{"compound": "Ti4C3Si", "space_group": "Pmm2", "method": "HSE06", "lowest optical phonon frequency at Γ (imaginary shown as negative) [cm-1]": 129.1}
{"compound": "NbS2", "space_group": "R-3m", "system": "(0001)-plane biaxial strain: -1.5%", "method": "rVV10", "lowest optical phonon frequency at Γ (imaginary shown as negative) [cm-1]": 209.2}
{"compound": "ZrHfS3Te", "space_group": "P3m1", "system": "-0.5% biaxial strain in the (0001) plane", "method": "r²SCAN+rVV10", "lowest optical phonon frequency at Γ (imaginary shown as negative) [cm-1]": 18.11}
{"compound": "TiTaGaC", "space_group": "P-3m1", "method": "MACE-MPA-0 (machine-learned potential)", "lowest optical phonon frequency at Γ (imaginary shown as negative) [cm-1]": 73.55}
{"compound": "full-Heusler MnCo2Al", "method": "CHGNet 0.3.0 (machine-learned potential)", "lowest optical phonon frequency at Γ (imaginary shown as negative) [cm-1]": 162.8}
{"compound": "Zn2Y", "space_group": "P6/mmm", "method": "PBEsol", "lowest optical phonon frequency at Γ (imaginary shown as negative) [cm-1]": 123.9}
{"compound": "CsZnBiBr6", "space_group": "P312", "system": "in the CsCdBiBr6 lattice", "method": "r²SCAN", "lowest optical phonon frequency at Γ (imaginary shown as negative) [cm-1]": 25.62, "average ε∞": 3.216, "directionally averaged long-wavelength refractive index": 1.793, "signed birefringence (nε − nω)": -0.242}
{"compound": "enargite-type Cu3PS4", "system": "(010)-plane biaxial strain: -1.5%", "method": "r²SCAN", "lowest optical phonon frequency at Γ (imaginary shown as negative) [cm-1]": 67.61, "average ε∞": 8.684, "directionally averaged long-wavelength refractive index": 2.947}
{"compound": "TiNbSb", "space_group": "I4mm", "method": "PBEsol", "lowest optical phonon frequency at Γ (imaginary shown as negative) [cm-1]": 173.3, "phonon-limited basal-plane resistivity at 300 K [uOhm cm]": 28.33, "ρph(300 K) along c [uOhm cm]": 21.40, "electron-phonon coupling constant λ": 0.334, "electronic MFP λe (T = 300 K) [nm]": 6.311}
{"compound": "MgLiCuSnS4", "space_group": "I-4", "system": "(001)-plane biaxial strain: +2%", "method": "HSE06", "lowest optical phonon frequency at Γ (imaginary shown as negative) [cm-1]": 84.44}
{"compound": "CsRbGeCl4", "space_group": "I4mm", "method": "PET-MAD-S 1.6 (machine-learned potential)", "lowest optical phonon frequency at Γ (imaginary shown as negative) [cm-1]": -108.6}
{"compound": "LaPbSbO6", "space_group": "P312", "method": "PBEsol", "lowest optical phonon frequency at Γ (imaginary shown as negative) [cm-1]": 88.90, "average ε∞": 4.469, "directionally averaged long-wavelength refractive index": 2.114, "signed birefringence (nε − nω)": -0.154}
{"compound": "BaTeI", "space_group": "Immm", "method": "r²SCAN", "lowest optical phonon frequency at Γ (imaginary shown as negative) [cm-1]": 33.40, "average ε∞": 4.360, "directionally averaged long-wavelength refractive index": 2.088}
{"compound": "TaMnTe4", "space_group": "P2/m", "method": "r²SCAN+rVV10", "lowest optical phonon frequency at Γ (imaginary shown as negative) [cm-1]": 47.61}
{"compound": "RaPbSeO6", "space_group": "P312", "system": "in the RaPbTeO6 lattice", "method": "r²SCAN", "lowest optical phonon frequency at Γ (imaginary shown as negative) [cm-1]": 65.89, "average ε∞": 4.012, "directionally averaged long-wavelength refractive index": 2.003}
{"compound": "Ti2MoAlN2", "space_group": "Imm2", "method": "r²SCAN", "lowest optical phonon frequency at Γ (imaginary shown as negative) [cm-1]": 137.1}